formula, space group, system, method, remark, electron affinity [eV]
UNaP3O11, "P2_1/c, #14", "(010) facet, top layer NaO, then 2 O, from the bulk band edges", r2SCAN, -, 4.64
MgWO4, P2/c, "(11-1) surface, ending in O over O and MgWO2, from the bulk band edges", HSE06, -, 4.48
ZnAg2GeTe4, "I-4, #82", "(001) facet, top layer a half-occupied layer of AgZn, then 2 Te, from the bulk band edges", HSE06, -, 3.56
MoPrO4Br, "P-1, #2", "(010) facet, top layer O, then Br, from the bulk band edges", r2SCAN, 4f levels left out, 4.90